Relaxed structures from a DFT study of one H2O molecule in amorphous Hf2Si2O5N2

They can include metastable forms, forms that only their symmetry keeps from distorting, and reference structures, such as a clean host or a free molecule. Many lattices were held, and may come from another functional. Learned potentials proposed many of the starting structures, and made any amorphous part.

A cell of the film with one added H2O (2 H, 20 Hf, 20 N, 51 O and 20 Si atoms), relaxed in r2SCAN+rVV10:
113
Lattice="10.8604 -0.0117 -0.0561 -0.0153 11.3344 -0.1012 -0.0542 -0.1021 10.9051" pbc="T T T"
Hf 5.573 2.941 0.049
Hf 2.6 6.98 -0.039
O 7.452 9.707 0.109
Si 5.946 10.558 0.117
O 3.477 3.31 0.236
N 9.344 4.764 0.169
O 7.518 6.967 0.549
Hf 9.342 11.015 0.591
O 0.974 5.888 0.653
Hf 10.571 3.258 0.885
Si 0.022 7.214 0.986
Hf 5.545 6.038 1.075
Si 8.588 5.799 1.221
O 10.216 1.319 1.416
O 1.228 8.245 1.441
O 7.168 2.763 1.496
H 7.674 1.611 1.776
O 1.441 2.631 1.819
N 5.711 10.364 1.795
O 4.446 1.323 1.93
O 3.59 6.51 1.883
O 7.92 0.592 1.975
N 5.1 4.178 1.997
N 9.703 6.811 2.076
O 9.194 9.64 2.072
H 7.051 0.186 2.215
Hf 7.234 9.06 2.213
Hf 3.322 2.988 2.302
O 7.495 5.18 2.292
Si 6.607 3.804 2.603
O 3.164 10.23 2.564
Si 4.455 11.194 2.569
O 10.178 3.725 2.81
O 6.17 7.402 2.862
O 0.574 10.717 3.08
Hf 1.726 9.045 3.231
Hf 0.625 1.361 3.292
Si 3.155 6.038 3.418
O 2.752 4.506 3.478
Si 9.808 7.178 3.745
O 2.655 1.525 3.861
O 1.967 7.039 3.894
O 7.314 10.201 3.875
O 8.285 7.86 4.046
Hf 9.501 10.209 4.092
O 6.562 3.494 4.188
O 4.786 0.194 4.306
N 10.758 8.485 4.291
Si 10.293 4.203 4.352
Si 6.812 7.189 4.376
N 9.943 0.904 4.487
O 4.365 6.375 4.487
N 10.269 5.851 4.667
O 0.756 3.287 4.9
O 7.239 5.794 4.994
O 3.438 8.844 5.089
N 9.009 3.52 5.249
Si 3.539 1.057 5.256
Si 7.454 4.235 5.369
O 5.954 8.095 5.446
O 7.436 1.373 5.465
Si 8.996 1.82 5.49
Si 4.38 7.561 5.621
Hf 6.482 11.057 5.678
O 2.48 11.221 5.713
O 3.285 2.692 5.904
Hf 0.832 6.947 5.891
O 8.561 10.241 5.947
Si 1.846 3.574 6.127
N 2.041 5.258 6.289
Si 2.747 9.723 6.399
O 4.845 1.05 6.453
N 1.427 8.734 6.792
N 6.927 4.007 6.941
O 9.578 1.493 7.078
N 3.982 7.023 7.162
Hf 5.23 2.867 7.355
N 4.006 9.897 7.504
N 1.247 2.918 7.596
Si 3.05 5.693 7.606
O -0.022 6.711 7.786
Hf 8.933 10.758 7.776
N 6.919 0.068 7.872
O 3.976 4.339 7.888
Si 10.584 2.442 8.035
O 0.209 10.666 8.131
O 9.564 3.725 8.334
Si 7.864 4.069 8.388
O 9.147 8.922 8.475
O 6.465 8.075 8.595
Hf 0.431 8.561 8.631
O 8.21 5.652 8.8
Hf 4.548 8.296 8.823
Hf 4.234 0.041 8.991
O 4.334 2.186 9.012
N 7.01 2.748 9.14
N 2.236 5.584 9.174
Si 7.147 1.036 9.271
Hf 2.56 3.459 9.348
O 10.768 1.531 9.394
Si 0.773 0.151 9.541
O 2.332 0.5 9.538
Hf 10.65 5.405 9.489
Hf 8.052 7.533 9.519
O 2.214 8.346 9.6
O 8.586 0.393 9.823
N 4.627 9.856 10.135
O 0.762 3.685 10.224
N 10.206 7.373 10.277
N 5.99 0.709 10.47
O 5.879 4.73 10.483
O 4.511 7.003 10.515
O 0.182 10.508 10.608

A cell of the film with one added H2O (2 H, 20 Hf, 20 N, 51 O and 20 Si atoms), relaxed in r2SCAN+rVV10:
113
Lattice="10.8604 -0.0117 -0.0561 -0.0153 11.3344 -0.1012 -0.0542 -0.1021 10.9051" pbc="T T T"
Hf 2.59 6.962 -0.028
Hf 5.566 2.902 0.092
O 3.442 3.335 0.246
N 9.385 4.727 0.187
O 7.465 9.853 0.199
Si 5.926 10.612 0.161
O 7.519 6.897 0.39
Hf 9.383 10.95 0.458
O 0.991 5.87 0.694
Hf 10.484 3.146 0.864
Hf 5.569 6.001 1.043
Si 0.014 7.185 0.972
Si 8.556 5.798 1.149
O 1.199 8.251 1.428
O 9.95 1.24 1.479
O 7.12 2.598 1.481
O 1.379 2.464 1.747
N 5.701 10.452 1.833
O 4.36 1.344 1.902
O 3.607 6.516 1.874
N 5.089 4.146 2.007
N 9.645 6.846 2.033
O 9.14 9.853 2.133
O 7.47 5.119 2.193
Hf 3.258 2.999 2.268
Hf 7.2 9.212 2.275
Si 6.618 3.695 2.545
O 3.17 10.248 2.591
Si 4.437 11.251 2.588
O 10.22 3.646 2.807
O 6.21 7.445 2.804
O 0.59 10.719 3.138
Hf 1.734 9.049 3.206
Hf 0.608 1.355 3.329
O 2.687 4.523 3.437
Si 3.167 6.037 3.398
Si 9.792 7.172 3.71
O 2.615 1.54 3.882
O 1.995 7.054 3.888
O 7.328 10.296 3.958
O 6.593 3.417 4.144
O 8.293 7.891 4.063
Hf 9.517 10.198 4.153
O 4.769 0.261 4.323
Si 10.299 4.188 4.333
Si 6.815 7.18 4.32
N 10.767 8.46 4.263
N 9.912 0.883 4.514
O 4.371 6.361 4.48
N 10.277 5.842 4.622
O 7.227 5.746 4.837
O 0.753 3.28 4.921
O 3.471 8.847 5.102
N 9.012 3.522 5.24
Si 3.526 1.082 5.272
Si 7.439 4.217 5.307
O 5.969 8.069 5.418
Si 8.993 1.831 5.501
O 7.446 1.366 5.559
Si 4.397 7.546 5.625
Hf 6.44 11.077 5.727
O 2.486 11.229 5.729
Hf 0.87 6.96 5.828
O 3.297 2.716 5.897
O 8.606 10.07 6.04
Si 1.855 3.583 6.132
N 2.045 5.268 6.285
Si 2.767 9.727 6.4
O 4.835 1.065 6.494
H 8.32 8.226 6.606
N 1.445 8.723 6.777
N 6.923 4.037 6.891
H 9.158 6.931 6.951
O 8.267 7.344 7.032
O 9.623 1.483 7.073
N 4.003 7.027 7.176
Hf 5.234 2.899 7.371
N 4.012 9.912 7.52
N 1.274 2.912 7.601
Si 3.045 5.708 7.613
O 10.779 6.724 7.665
Hf 8.98 10.831 7.789
N 6.945 0.034 7.883
O 3.966 4.357 7.901
Si 10.62 2.428 8.038
O 0.304 10.669 8.128
O 9.578 3.68 8.314
Si 7.871 4.019 8.332
Hf 0.465 8.554 8.629
O 9.23 9.123 8.74
O 8.238 5.535 8.843
O 6.43 8.207 8.769
Hf 4.505 8.326 8.873
Hf 4.25 0.062 9.006
O 4.326 2.206 9.02
N 6.981 2.733 9.063
N 2.192 5.589 9.165
Si 7.13 1.043 9.256
Hf 8.093 7.48 9.322
O 10.783 1.507 9.397
Hf 2.563 3.46 9.357
Si 0.836 0.156 9.538
Hf 10.649 5.348 9.507
O 2.37 0.562 9.573
O 2.227 8.352 9.607
O 8.586 0.48 9.821
O 0.752 3.643 10.249
N 10.237 7.315 10.244
N 4.598 9.888 10.188
N 5.968 0.718 10.437
O 5.835 4.678 10.462
O 4.486 6.963 10.496
O 0.26 10.526 10.631

A cell of the film (20 Hf, 20 N, 50 O and 20 Si atoms), relaxed in r2SCAN+rVV10:
110
Lattice="11.4538 0.45 -0.1206 0.4542 11.0337 -0.2322 -0.1188 -0.2239 11.1051" pbc="T T T"
O 4.334 9.94 -0.211
Si 10.456 0.827 -0.001
N 7.69 6.595 -0.006
N 4.578 7.019 0.159
N 7.431 10.257 0.207
Si 7.609 4.896 0.389
Hf 3.111 8.363 0.645
O 9.641 1.964 0.827
Hf 10.832 4.067 0.752
Si 6.144 6.856 0.804
Hf 2.307 0.877 0.876
O 0.356 0.154 1.009
O 0.511 8.611 1
O 2.97 4.3 1.254
O 8.808 4.306 1.312
O 4.401 1.063 1.44
N 6.242 5.194 1.389
O 11.342 5.796 1.371
Si 7.524 9.399 1.697
O 6.474 8.162 1.763
N 2.803 10.205 1.849
Hf 10.887 7.656 1.894
O 9.035 8.933 2.076
O 6.766 2.442 2.221
O 1.874 2.208 2.516
Hf 0.804 9.952 2.592
Hf 8.752 2.438 2.655
Si 2.838 3.584 2.68
O 1.496 7.218 2.741
O 7.2 10.59 2.796
O 10.599 3.642 2.91
O 4.107 8.348 2.977
Hf 5.489 1.18 3.23
O 4.325 3.087 3.18
Hf 6.064 4.304 3.179
Si 3.567 9.895 3.303
N 10.63 0.918 3.421
O 10.982 9.214 3.464
O 4.996 5.859 3.837
O 10.777 6.578 3.883
N 8.021 4.009 3.975
N 2.099 4.408 3.998
Hf 9.367 10.32 4.009
N 4.553 11.066 4.036
Hf 0.312 1.982 4.09
O 8.255 1.323 4.295
Si 4.494 7.329 4.274
Hf 9.764 4.94 4.44
Hf 1.355 6.36 4.426
N 2.185 9.934 4.401
O 8.208 8.97 4.814
O 5.963 2.505 5.034
O 5.709 8.101 4.958
N 3.077 7.357 5.21
O 1.986 2.204 5.54
N 10.58 3.287 5.516
Si 2.454 3.828 5.553
Si 2.299 8.779 5.726
Si 6.948 8.686 5.781
Hf 2.956 0.363 5.912
Hf 8.013 2.812 5.921
O 0.807 8.04 6.004
O 10.296 10.247 5.988
O 3.96 3.887 6.124
O 8.682 5.35 6.075
Si 5.1 2.801 6.418
O 1.659 4.97 6.433
O 6.459 10.055 6.451
O 7.946 0.969 6.721
O 9.951 7.561 6.674
Si 10.88 8.866 6.713
O 4.401 1.385 6.89
O 7.36 7.543 6.869
N 2.902 9.813 6.93
Si 8.67 6.619 7.097
Si 10.794 3.434 7.214
N 6.323 3.051 7.537
O 11.147 4.939 7.68
N 9.229 3.043 7.798
Hf 6.264 0.54 7.887
Hf 9.47 0.447 8.011
O 0.575 2.104 8.017
Si 1.13 5.2 8.029
O 10.997 9.493 8.222
O 0.801 6.726 8.387
N 8.721 5.921 8.638
O 5.354 10.449 8.787
Hf 3.372 9.973 8.941
N 8.329 11.018 8.86
Si 8.845 4.203 9.04
O 2.142 4.558 9.074
Si 6.011 3.272 9.265
O 8.403 8.445 9.427
N 10.762 1.059 9.546
Si 0.749 1.514 9.569
O 5.709 1.705 9.734
O 4.764 4.17 9.708
N 2.232 0.697 9.836
N 7.455 3.8 9.992
Si 8.712 6.962 10.008
Hf 0.356 7.797 10.018
O 2.04 8.917 10.005
O 10.072 4.245 10.089
Si 8.503 9.913 10.109
Hf 3.272 5.1 10.694
O 10.171 7.248 10.757
O 9.993 10.193 10.779
Hf 5.249 0.064 10.916
O 1.854 6.6 10.917
O 0.818 2.365 11.018

A cell of the film with one added H2O (2 H, 20 Hf, 20 N, 51 O and 20 Si atoms), relaxed in r2SCAN+rVV10:
113
Lattice="11.173 -0.1768 -0.0694 -0.1798 10.9036 -0.0753 -0.0705 -0.0753 11.4822" pbc="T T T"
Si 7.131 10.175 -0.075
O 7.762 0.844 0.202
O 3.374 8.654 0.235
O 4.835 4.99 0.467
O 9.623 6.144 0.5
N 5.795 7.513 0.543
Hf 9.824 8.277 0.702
O 4.063 0.244 0.963
O 0.67 4.659 0.954
N 6.553 3.244 1.07
Hf 3.799 6.691 1.078
O 10.336 10.173 1.069
Si 7.452 1.902 1.455
O 6.906 9.818 1.551
O 1.336 1.448 1.663
Si 6.711 8.169 1.781
O 8.948 2.184 2.044
O 8.275 7.704 2.04
O 0.053 7.627 2.064
Si 0.375 0.22 2.163
O 3.169 4.941 2.172
Hf 1.846 3.465 2.257
Hf 10.51 5.474 2.346
O 3.616 2.398 2.488
Hf 5.001 3.942 2.464
Hf 3.207 0.433 2.739
O 6.57 1.257 2.658
O 5.812 5.709 2.909
N 3.197 7.571 2.892
N 1.259 10.119 2.927
O 8.75 5.165 3.068
N 11.048 3.576 3.165
Si 9.98 2.287 3.258
O 10.747 0.785 3.375
N 6.204 8.239 3.429
Hf 1.339 8.08 3.625
Si 4.491 8.227 3.737
N 4.335 9.991 3.651
Hf 6.396 10.576 3.684
Hf 7.406 6.376 3.834
O 2.196 3.671 4.305
O 5.38 3.609 4.42
O 8.305 -0.086 4.625
N 0.116 6.386 4.563
O 10.749 8.776 4.705
O 9.383 2.372 4.776
N 2.709 0.859 4.857
Hf 0.606 10.771 5.018
Si 2.337 2.41 5.335
Hf 0.107 4.264 5.349
O 8.762 7.036 5.286
O 4.321 7.877 5.343
O 1.98 9.24 5.39
O 5.726 0.738 5.53
Si 10.344 7.385 5.452
Si 9.03 0.952 5.631
Hf 3.792 10.139 5.646
O 0.782 2.37 5.827
Si 5.636 4.407 5.767
N 6.742 5.724 5.809
N 10.36 0.213 6.32
O 4.298 5.331 6.336
O 3.23 2.926 6.581
O 1.667 5.065 6.617
O 7.983 1.592 6.676
Si 6.352 1.59 6.796
O 5.47 9.339 6.801
N 5.86 3.248 7.023
Si 3.109 4.458 7.039
N 10.12 4.607 6.974
Hf 5.53 7.279 6.977
Hf 8.436 5.935 7.183
N 10.284 7.37 7.237
O 3.7 0.106 7.553
Si 10.844 0.388 7.923
O 7.525 7.783 7.891
Hf 0.531 6.081 7.981
O 1.245 0.058 8.085
O 6.187 0.836 8.24
O 7.894 4.161 8.361
O 10.959 1.868 8.524
Si 6.252 4.083 8.479
O 5.988 5.727 8.469
O 1.864 7.466 8.496
O 3.239 4.513 8.635
Hf 5.005 10.066 8.606
O 9.782 10.267 8.734
Si 2.657 0.421 8.779
Hf 9.842 3.412 8.821
H 7.672 1.338 8.89
O 4.986 7.948 8.877
Hf 9.354 8.4 8.893
O 3.036 1.903 9.282
O 8.445 1.733 9.357
O 8.847 6.331 9.486
N 0.3 4.9 9.602
Si 3.569 3.36 9.756
N 5.355 3.468 9.849
N 3.003 10.134 9.799
Hf 6.475 7.332 10.138
H 8.333 1.51 10.305
Hf 1.79 8.17 10.279
O 10.89 8.15 10.396
N 5.584 9.97 10.605
O 9.21 3.785 10.718
N 8.055 8.801 10.748
Si 8.793 5.307 10.789
O 7.121 5.334 10.924
O 2.52 3.713 10.97
Si 1.333 4.939 10.968
N 2.153 6.405 11.21
Si 3.974 9.99 11.231
Si 6.001 4.135 11.304

A cell of the film with one added H2O (2 H, 20 Hf, 20 N, 51 O and 20 Si atoms), relaxed in r2SCAN+rVV10:
113
Lattice="11.173 -0.1768 -0.0694 -0.1798 10.9036 -0.0753 -0.0705 -0.0753 11.4822" pbc="T T T"
Si 7.128 10.185 -0.08
O 7.717 0.852 0.132
O 3.316 8.673 0.265
O 4.86 5.012 0.459
O 9.625 6.109 0.485
N 5.729 7.529 0.603
Hf 9.81 8.26 0.704
O 0.677 4.618 0.938
O 4.113 0.249 0.971
N 6.612 3.294 1.066
Hf 3.768 6.684 1.105
O 10.32 10.159 1.08
Si 7.489 1.911 1.391
O 6.921 9.824 1.554
O 1.326 1.444 1.666
Si 6.694 8.185 1.805
O 8.992 2.157 1.996
O 8.239 7.657 2.036
O 0.037 7.602 2.073
Si 0.361 0.214 2.163
O 3.163 4.925 2.16
Hf 1.839 3.451 2.278
Hf 10.5 5.45 2.318
Hf 5.016 3.93 2.44
O 3.612 2.398 2.485
O 6.622 1.282 2.632
Hf 3.199 0.433 2.728
O 5.78 5.71 2.908
N 3.191 7.566 2.921
N 1.258 10.118 2.918
O 8.747 5.14 3.05
N 11.03 3.56 3.19
Si 9.952 2.269 3.273
O 10.741 0.771 3.389
N 6.197 8.249 3.448
Hf 1.326 8.085 3.622
N 4.333 10.005 3.64
Si 4.487 8.241 3.748
Hf 6.386 10.607 3.669
Hf 7.401 6.362 3.799
O 2.195 3.683 4.33
O 5.37 3.593 4.395
N 0.129 6.4 4.558
O 8.085 10.723 4.625
O 10.738 8.788 4.678
O 9.28 2.291 4.762
N 2.697 0.873 4.854
Hf 0.598 10.78 5.014
O 8.763 7.027 5.232
Hf 0.168 4.324 5.333
Si 2.315 2.412 5.363
Si 10.335 7.398 5.429
O 4.31 7.934 5.367
O 1.964 9.264 5.397
O 5.704 0.764 5.53
Hf 3.799 10.148 5.643
Si 9.003 0.896 5.661
Si 5.633 4.408 5.731
O 0.749 2.39 5.838
N 6.745 5.711 5.767
O 4.3 5.335 6.299
N 10.346 0.171 6.365
O 3.202 2.939 6.612
O 1.698 5.128 6.643
O 7.954 1.467 6.765
Si 6.311 1.61 6.82
O 5.573 9.356 6.798
N 10.17 4.602 6.948
N 5.87 3.273 6.995
Hf 5.544 7.251 6.972
Si 3.13 4.481 7.055
Hf 8.453 5.908 7.117
N 10.255 7.362 7.194
H 7.33 9.73 7.379
O 3.67 0.017 7.559
O 7.499 7.636 7.829
Si 10.866 0.356 7.958
O 1.322 0.62 8.035
Hf 0.526 6.133 7.986
H 8.092 0.085 8.211
O 7.798 10.015 8.2
O 6.022 0.933 8.263
O 7.921 4.106 8.333
O 5.969 5.711 8.443
Si 6.277 4.091 8.46
O 1.823 7.521 8.523
O 3.302 4.542 8.645
Hf 5.033 10.084 8.604
O 10.257 1.639 8.707
Si 2.721 0.512 8.803
Hf 9.906 3.517 8.804
O 4.931 7.949 8.832
O 10.404 9.982 8.813
Hf 9.284 8.414 8.861
O 3.258 1.927 9.32
O 9.026 6.261 9.386
N 0.384 4.833 9.567
Si 3.67 3.411 9.78
N 2.966 10.176 9.819
N 5.435 3.509 9.862
Hf 6.348 7.43 10.205
Hf 1.732 8.192 10.32
O 10.858 8.046 10.474
O 9.133 3.777 10.643
N 5.573 9.849 10.615
Si 8.802 5.332 10.736
N 8.036 8.759 10.771
O 7.141 5.44 10.897
O 2.576 3.717 10.969
Si 1.374 4.916 10.966
N 2.143 6.406 11.211
Si 3.948 9.985 11.238
Si 6.061 4.197 11.304

A cell of the film with one added H2O (2 H, 20 Hf, 20 N, 51 O and 20 Si atoms), relaxed in r2SCAN+rVV10:
113
Lattice="11.173 -0.1768 -0.0694 -0.1798 10.9036 -0.0753 -0.0705 -0.0753 11.4822" pbc="T T T"
Si 7.111 10.191 -0.091
H 3.122 3.178 0.049
O 7.768 0.834 0.139
O 3.351 8.681 0.326
O 4.787 4.996 0.392
O 9.61 6.1 0.44
N 5.774 7.519 0.554
H 3.699 1.73 0.74
Hf 9.79 8.252 0.676
O 3.568 2.72 0.827
O 0.741 4.555 0.873
N 6.527 3.211 0.991
O 3.992 0.267 1.105
Hf 3.818 6.66 1.119
O 10.341 10.132 1.06
Si 7.425 1.864 1.381
O 6.924 9.815 1.549
O 1.363 1.383 1.726
Si 6.7 8.184 1.783
O 0.043 7.57 1.984
O 8.251 7.661 2.011
O 8.887 2.138 2.054
Si 0.361 0.169 2.182
O 3.159 4.872 2.24
Hf 1.876 3.372 2.343
Hf 10.498 5.404 2.27
Hf 4.973 3.807 2.419
O 6.506 1.233 2.589
O 5.734 5.655 2.809
Hf 3.152 0.389 2.947
N 3.202 7.521 2.928
O 8.731 5.116 2.979
N 1.215 10.046 2.953
O 3.611 2.301 3.105
N 11.005 3.526 3.097
Si 9.938 2.246 3.241
O 10.715 0.746 3.378
N 6.184 8.217 3.428
Hf 1.315 7.985 3.567
Hf 7.354 6.286 3.748
N 4.295 9.958 3.741
Hf 6.349 10.613 3.705
Si 4.484 8.199 3.767
O 5.676 3.549 4.301
O 1.975 3.563 4.396
N 0.085 6.332 4.47
O 8.287 -0.06 4.6
O 10.643 8.677 4.57
O 9.399 2.367 4.792
Hf 0.498 10.57 5.009
N 2.492 0.737 5.063
O 8.734 6.962 5.208
Hf 0.072 4.245 5.3
Si 10.301 7.304 5.362
O 4.323 7.864 5.379
O 1.898 9.063 5.399
O 5.699 0.704 5.542
Si 2.193 2.331 5.485
Si 9.015 0.945 5.64
Si 5.725 4.351 5.664
N 6.783 5.691 5.747
Hf 3.703 10.015 5.736
O 4.362 5.302 6.064
O 0.758 2.56 6.222
N 10.379 0.224 6.31
O 3.311 2.949 6.471
O 1.715 5.203 6.465
O 7.972 1.491 6.732
Si 6.337 1.543 6.82
Si 3.147 4.52 6.784
N 10.151 4.697 6.926
O 5.407 9.345 6.864
N 5.902 3.23 6.956
Hf 5.594 7.297 6.974
Hf 8.409 5.92 7.114
N 10.303 7.403 7.151
O 3.53 -0.051 7.622
O 7.552 7.792 7.747
Hf 0.626 6.214 7.865
Si 10.701 0.373 7.962
O 1.089 0.131 8.339
O 6.025 0.848 8.252
O 7.954 4.063 8.318
Si 6.312 4.061 8.394
O 3.35 4.643 8.371
O 6.109 5.712 8.357
O 1.882 7.595 8.541
O 10.536 1.795 8.668
Hf 4.941 10.082 8.681
O 9.559 10.236 8.654
Hf 9.963 3.6 8.751
Hf 9.319 8.353 8.833
Si 2.575 0.441 8.856
O 5.037 7.93 8.905
O 3.046 1.966 9.137
Si 3.614 3.458 9.447
N 0.316 5.074 9.523
O 8.759 6.321 9.453
N 5.35 3.511 9.738
N 2.934 10.229 9.941
Hf 6.479 7.302 10.184
Hf 1.754 8.231 10.354
O 10.842 8.163 10.367
O 9.187 3.763 10.609
O 2.506 3.898 10.567
Si 8.741 5.276 10.747
N 7.997 8.777 10.72
N 5.512 10.028 10.681
Si 1.318 5.035 10.914
O 7.082 5.306 10.91
Si 5.94 4.112 11.249
N 2.127 6.469 11.274
Si 3.934 10.025 11.337

A cell of the film with one added H2O (2 H, 20 Hf, 20 N, 51 O and 20 Si atoms), relaxed in r2SCAN+rVV10:
113
Lattice="10.8754 -0.0649 -0.2074 -0.0651 11.0764 -0.2528 -0.2066 -0.2568 11.6955" pbc="T T T"
Si 6.737 6.025 -0.111
N 5.219 6.914 -0.144
Si 10.196 3.794 0.021
N 9.966 5.498 0.319
O 8.583 10.652 0.318
N 1.014 3.435 0.568
N 2.919 9.219 0.627
O 8.997 2.958 0.706
O 2.945 5.094 0.698
Hf 7.024 2.8 0.78
N 0.708 7.755 0.883
Hf 1.34 1.292 0.961
Hf 4.912 8.648 1.088
O 6.6 0.838 1.161
Si 10.803 6.423 1.454
O 6.976 8.711 1.548
Hf 4.766 5.338 1.556
Si 1.598 8.974 1.65
O 5.127 3.23 1.678
Si 1.881 4.368 1.738
N 7.098 5.975 1.655
O 0.749 10.395 1.742
O 3.081 1.49 1.973
Hf 7.278 10.62 2.247
O 0.927 5.451 2.439
O 4.185 7.266 2.444
O 5.194 10.207 2.422
O 0.304 1.704 2.634
Si 4.086 2.518 2.716
O 9.943 7.044 2.657
O 7.521 3.463 2.943
Hf 8.151 7.617 2.854
O 8.977 9.609 2.915
N 2.971 3.897 3.024
Si 7.01 5.041 3.112
O 2.054 8.578 3.16
Hf 10.436 0.081 3.253
H 2.683 0.681 3.339
O 8.616 1.171 3.459
O 5.454 5.095 3.472
Si 3.326 7.746 3.819
O 4.875 1.71 3.851
Si 8.338 2.637 4.124
O 7.974 5.777 4.149
O 2.772 0.128 4.17
O 6.825 10.471 4.322
Hf 4.725 10.865 4.313
O 9.654 3.48 4.51
Si 2.693 4.68 4.547
N 2.624 6.403 4.598
H 1.907 0.102 4.686
O 7.791 8.019 4.857
N 4.241 8.75 4.85
O 0.511 0.115 5.191
O 1.263 4.274 5.216
O 7.33 2.54 5.407
Si 7.586 9.522 5.412
Si 10.623 4.267 5.591
O 3.728 4.101 5.662
N 10.39 5.922 6.008
N 8.962 10.125 6.114
Hf 8.317 6.321 6.21
O 5.926 6.252 6.277
Hf 1.507 6.806 6.312
O 4.979 0.542 6.441
Hf 4.985 7.996 6.617
O 6.557 9.43 6.691
Hf 0.034 10.467 6.706
Si 7.312 3.105 6.943
O 10.595 3.31 6.897
O 8.044 4.526 6.958
N 1.22 8.723 6.959
Hf 4.602 4.978 7.134
N 3.355 6.756 7.411
O 5.867 3.332 7.694
O 3.936 9.691 7.665
O 8.102 1.983 7.82
Si 4.769 0.113 7.947
O 8.064 7.371 7.882
Hf 8.061 -0.025 7.983
O 10.149 0.488 8.149
Si 2.334 9.354 8.08
O 1.816 -0.142 8.352
Hf 10.299 2.467 8.586
O 5.593 7.282 8.746
O 6.12 -0.023 8.826
O 3.893 1.206 8.818
N 3.949 4.676 9.161
Si 7.172 7.469 9.249
N 1.397 2.434 9.316
Si 2.327 1.047 9.494
O 10.182 6.538 9.546
Hf 3.784 6.699 9.633
N 2.506 8.685 9.636
Hf 5.146 3.067 9.829
O 8.46 -0.083 9.898
N 9.651 3.816 10.008
O 7.143 8.868 10.021
O 1.918 6.067 10.215
O 10.389 9.304 10.337
Hf 2.219 4.001 10.423
Si 9.26 5.495 10.365
N 7.659 6.195 10.353
O 6.464 1.692 10.647
Hf 0.679 7.727 10.563
Hf 6.573 10.706 10.697
Si 9.49 10.548 10.806
O 3.586 2.696 10.92
Si 3.033 9.821 10.906
N 2.364 0.224 10.965
O 4.717 9.775 11.024
O 10.452 0.796 11.193
N 5.993 4.164 11.396

A cell of the film with one added H2O (2 H, 20 Hf, 20 N, 51 O and 20 Si atoms), relaxed in r2SCAN+rVV10:
113
Lattice="10.8754 -0.0649 -0.2074 -0.0651 11.0764 -0.2528 -0.2066 -0.2568 11.6955" pbc="T T T"
Si 6.733 6.024 -0.097
N 5.217 6.917 -0.137
Si 10.193 3.793 0.018
N 9.957 5.497 0.334
O 8.621 10.701 0.318
N 1.013 3.44 0.549
N 2.895 9.196 0.569
O 8.986 2.959 0.696
O 2.953 5.079 0.705
Hf 7.017 2.784 0.796
Hf 1.355 1.285 0.946
N 0.717 7.752 0.918
Hf 4.896 8.652 1.089
O 6.585 0.822 1.183
Si 10.8 6.417 1.469
Hf 4.767 5.32 1.567
O 6.952 8.732 1.554
Si 1.609 8.992 1.643
O 5.137 3.215 1.73
Si 1.873 4.355 1.732
N 7.094 5.99 1.669
O 0.759 10.409 1.716
O 3.099 1.506 1.845
Hf 7.251 10.621 2.279
O 0.924 5.438 2.443
O 4.167 7.263 2.441
O 5.138 10.2 2.473
O 0.269 1.724 2.585
Si 4.035 2.477 2.698
O 9.944 7.042 2.675
O 7.522 3.47 2.947
Hf 8.15 7.621 2.853
O 8.961 9.614 2.908
N 2.945 3.872 3.025
Si 7.008 5.047 3.124
Hf 10.431 0.093 3.201
O 2.118 8.697 3.167
O 8.597 1.169 3.465
O 5.452 5.107 3.488
Si 3.329 7.755 3.819
O 4.738 1.66 3.885
Si 8.336 2.64 4.127
O 7.978 5.775 4.159
O 6.798 10.446 4.339
Hf 4.719 10.836 4.377
O 9.653 3.475 4.516
Si 2.672 4.681 4.533
N 2.604 6.41 4.582
O 7.794 8.01 4.854
N 4.24 8.748 4.862
O 0.473 0.116 5.149
H 1.898 0.352 5.166
O 1.25 4.265 5.214
O 2.883 0.509 5.389
O 7.322 2.549 5.404
Si 7.572 9.5 5.428
H 3.017 1.466 5.514
Si 10.615 4.262 5.603
O 3.693 4.072 5.655
N 10.391 5.919 6.02
N 8.939 10.13 6.114
Hf 8.32 6.318 6.22
O 5.913 6.23 6.291
Hf 1.499 6.815 6.314
O 5.307 0.555 6.487
Hf 4.981 7.974 6.637
O 6.564 9.367 6.714
Hf 0.01 10.472 6.685
Si 7.303 3.108 6.941
O 10.588 3.299 6.905
N 1.215 8.737 6.934
O 8.046 4.524 6.955
Hf 4.577 4.962 7.13
N 3.344 6.744 7.406
O 3.926 9.735 7.591
O 5.858 3.346 7.69
O 8.085 2 7.84
Si 4.825 0.118 7.936
O 8.069 7.353 7.902
Hf 8.029 -0.004 7.97
Si 2.333 9.383 8.045
O 10.129 0.497 8.123
O 1.794 -0.127 8.33
Hf 10.307 2.461 8.604
O 3.901 1.223 8.741
O 5.59 7.32 8.752
O 6.112 -0.091 8.895
N 3.962 4.685 9.165
N 1.417 2.451 9.287
Si 7.175 7.465 9.268
Si 2.342 1.057 9.456
O 10.191 6.572 9.595
Hf 3.79 6.707 9.639
N 2.533 8.696 9.592
Hf 5.163 3.078 9.837
O 8.463 -0.118 9.875
N 9.661 3.833 10.007
O 7.162 8.836 10.086
O 1.93 6.077 10.23
Hf 2.225 4.003 10.423
Si 9.265 5.506 10.379
N 7.649 6.173 10.355
O 10.429 9.329 10.362
Hf 0.712 7.749 10.592
O 6.466 1.686 10.66
Hf 6.595 10.684 10.717
Si 9.513 10.579 10.787
N 2.382 0.228 10.92
O 3.596 2.689 10.897
Si 3.047 9.828 10.87
O 4.725 9.771 11.042
O 10.468 0.84 11.117
N 5.975 4.162 11.434
